First-principles data

crystal	case	theory	remark	S–Ti ICOHP averaged over added S coordinated to 2 Si and 2 Ti [eV]	mean Ti–S bond order ICOBI for added S bonded to 2 Si and 2 Ti	average S–Si ICOHP of added S atoms bonded to 2 Si and 2 Ti [eV]	mean Si–S bond order ICOBI for added S bonded to 2 Si and 2 Ti
rearranged bare C54-TiSi2(001) carrying 3.8 adsorbed S per nm²	1.57 nm² surface cell	r²SCAN+rVV10	a rebuilt layer, which a real surface needn't reach; from a provisional projection	-1.30	0.27	-5.08	0.69